Simulation summary

DFT (r2SCAN) gives tetragonal La3BN3 in P4/mmm, tetragonal a formation energy of -1.3 eV/atom. DFT (r2SCAN) predicts that Sc2HfRh in P4/mmm has a formation energy of -0.5 eV/atom. DFT (r2SCAN) gives orthorhombic Mn2Pd8S in Immm, orthorhombic a quadrupole coupling size (S) of 3.40 MHz and a highest NQR line (S) of 1.70 MHz. DFT (r2SCAN) predicts that orthorhombic TiV6Mo5 in Cmmm, orthorhombic has a magnetic moment of 0.1 μB/atom. r2SCAN+U gives tetragonal CaFeSn2O6 in P42/nmc, tetragonal a bulk over shear modulus of 2.05, a longitudinal sound speed of 7.11 km/s, a transverse sound speed of 3.86 km/s, a mean sound speed of 4.31 km/s, a Debye temperature of 563 K and a minimum lattice thermal conductivity of 1.6 W/(m K). r2SCAN shifted to the HSE06 gap predicts that monoclinic YP3O9 in Cc, monoclinic has a refractive index at 589 nm (along b) of 1.55, a refractive index at 589 nm (nearly perpendicular to the ab plane) of 1.56 and a refractive index at 589 nm (at 5° from a) of 1.57. DFT (r2SCAN) gives orthorhombic TaRu6Ga5 in Cmmm, orthorhombic a nearest neighbours (Ru–Ga) of 2.57 Å and a nearest neighbours (Ta–Ru) of 2.65 Å. DFT (r2SCAN) predicts that triclinic Na3LiTeO5 in P-1, triclinic has an electrons per atom (filled shells, Te 5s) of 0.7, a band centre from the valence band top (filled shells, Te 5s) of -8.74 eV, an electrons per atom (filled shells, Te 5p) of 1.3, a band centre from the valence band top (filled shells, Te 5p) of -4.67 eV, an electrons per atom (filled shells, O 2p) of 5.2 and a band centre from the valence band top (filled shells, O 2p) of -1.72 eV.